DFT results

| Formula | Symmetry | Functional | Crystal density [g/cm³] | Mean NN distance [Å] | Lattice parameter a [Å] | Lattice parameter b [Å] | Lattice constant c [Å] | Average distance from Mg to its 4 nearest neighbors [Å] |
|---|---|---|---|---|---|---|---|---|
| ordered Mg0.25Zn0.75S0.25Te0.75 | Pmm2 | r2SCAN meta-GGA | 4.858 | 2.514 | 4.272 | 8.466 | 6.004 | 2.637 |